Calculations on the reaction Ru(acac)3* → Ru(CH₃C(O)CHC(CH₂)O)(acac)2* + H* on Ru(101̄5) precovered with 1.2 acac per nm² (1.69 nm² cell, acac: acetylacetonate) with harmonic transition-state theory on rev-vdW-DF2 (remark: this method missed its lab check on clean surfaces' barriers; may be too fast, as any rise to the separated fragments isn't counted) yield a log10 k_fwd (s⁻¹) at 200 °C of 11.1, a log10 k_fwd (s⁻¹) at 300 °C of 11.4, a log10 k_fwd (s⁻¹) at 400 °C of 11.6 and a log10 of the reactive uptake coefficient at 300 °C, excluding site blocking by the layer of 0.0. Calculations on the aqueous cleavage of the Si-Si bond of Si(OH)3-Si(GeH3)3 (a cluster model of SiGe) by water (3 further explicit waters, in pure water, direct path with no adduct) with ωB97M-V/SMD//B3LYP-D4 (remark: this method missed its lab check) yield a Gibbs free energy barrier at 25 °C (largest rise from the reactants or any preceding minimum) of 83.4 kJ mol⁻¹ and a log10 of the per-bond transition state theory rate in s⁻¹ at 25 °C in pure H2O of -1.8.